{"formula": "scheelite HfGeO4", "xc": "r2SCAN", "density ρ [g cm⁻³]": 8.44, "E_hull (compound itself excluded from the hull) [meV atom⁻¹]": -18, "cohesive energy of the solid [eV/atom]": 6.43}
{"formula": "Cs3Ag3Bi2", "sg": "R-3m, rhombohedral", "case": "(0001) surface plane", "xc": "r2SCAN", "surface formation energy [J/m2]": 0.16}
{"formula": "AgMgGaTe3", "sg": "Cm, monoclinic", "xc": "DD-RSH-CAM with spin-orbit coupling", "theoretical excess of the smallest direct bandgap over the fundamental bandgap at the DD-RSH-CAM level [eV]": 0.00}
{"formula": "Fe5Si3", "sg": "P63/mcm", "case": "double counting: fixed, kelvin: 600", "xc": "r²SCAN+DMFT at 600 K with a fixed double counting, paramagnetic", "Eg (DMFT, paramagnetic) [eV]": 0.0, "measured": "Fe5Si3 (P63/mcm): band gap 0 eV (metallic, no gap)"}